{"compound": "wolframite-type ZnMoO4", "system": "(001) face, thickness t = 4.9 Å", "method": "HSEsol", "IP [eV]": 8.99}